{"compound": "CoNi7B4", "space_group": "Amm2, #38", "system": "uniaxial strain ε = +1% along [001]", "method": "r²SCAN", "density of states within about 0.4 eV of the Fermi level [states/eV per atom]": 0.628, "spin polarisation near the Fermi level [%]": -10.43, "largest spin moment on one atom [μB]": 1.200}
{"compound": "Cd3Hg2S3Te2", "space_group": "I-4m2", "method": "Stillinger-Weber (force field)", "volume [Å³/atom]": 28.2}
{"compound": "Sc3Li4Si4", "space_group": "Immm, #71", "method": "r²SCAN", "density [g/cm³]": 2.568, "mean distance to the nearest neighbour [Å]": 2.558, "lattice constant a [Å]": 4.103, "lattice constant b [Å]": 6.388, "lattice constant c [Å]": 13.57, "mean distance from the Li site to its 5 nearest neighbours [Å]": 2.473}
{"compound": "Rb2K2ZnP2", "space_group": "R-3m", "method": "HSE", "volume [Å³/atom]": 36.8}